First-principles data

reaction Hf(CH3O)(MeCp)* → Hf(MeCp)* + CH3O* on Hf/N-terminated HfN(100) by rev-vdW-DF2 -> transition-state Hf–O bond length for the bond being broken 3.46 angstrom, magnitude of the TS imaginary frequency with the slab atoms held fixed 111 1/cm, q<sub>Bader</sub>(ads) at the TS -0.42 e, ZPE correction to E<sub>a</sub>,fwd -0.01 eV